ZrFe4Pt (F-43m) was studied in r²SCAN, where its ΔH_f equals -0.29 eV per atom.